Formula & Case & Theory & Perpendicular kinetic energy E$_⊥$ of H at 1.75 fs [eV] & Perpendicular kinetic energy E$_⊥$ of H at 3.84 fs [eV] & Perpendicular kinetic energy E$_⊥$ of H at 6.77 fs [eV] & Perpendicular kinetic energy E$_⊥$ of H at 13.08 fs [eV] & Perpendicular kinetic energy E$_⊥$ of H at 27.53 fs [eV] \\
\hline
Si(111), with one CH3 on each top Si atom & recoil ejection of H from the surface, kick along the outward normal to the H atom, which has 1 H-C bond to the surface and is outermost, 1.15 nm² cell at 0 K, one trajectory after a recoil of 5.272 eV & r2SCAN molecular dynamics & 4.25 & 2.28 & 0.79 & 0.13 & 0.07 \\